formula & space group & case & method & average ε_∞ & polarization-averaged long-wavelength refractive index \\
\hline
Ag4Cl3Br & I-42m & +1.5% uniaxial strain along [001] & r2SCAN+D3(BJ)-ATM & 3.679 & 1.918 \\